Simulation summary

Within PBEsol ΔSCF on r²SCAN+rVV10 geometries, a surface In atom (bonded to 4 O, and to Cl of the adsorbate; 1.4 Å below the adsorbate-free surface's top heavy atom) beside intact adsorbed InCl3 on a-InGaZnO$_{4}$ functionalized with OH at 6.9 groups/nm² (coverage 0.86 per nm²) (remark: its lab check passed, but had no case like this; one small patch, and a learned potential made the glass; the surface is metastable, as it has a lower form; partly dissociated, with a bond stretched by over 18%; its calibration, in a metal, may not carry over; a bond of the surface opens) is found to have a core-level In 3d5/2 binding energy (from the vacuum level of the adsorbate-free surface, calibrated to one measured line) of 449.57 eV.